Q: What does HSE06 on r2SCAN geometries give for an O atom (bonded to 2 In and 1 Zn at 1.99 to 2.08 Å) in low-density a-InGaZnO4 (ρ = 4.75 g/cm³) (defect-free, melt-quenched sample 7) (remark: such values missed their lab check; a learned potential made the glass)?
A: The ¹⁷O quadrupolar coupling constant C_Q is 5.06 MHz.